DFT results

compound & symmetry & method & cell volume per atom [Å³ per atom] \\
\hline
TiNb3C4 & Pm-3m & SCAN+rVV10 & 11 \\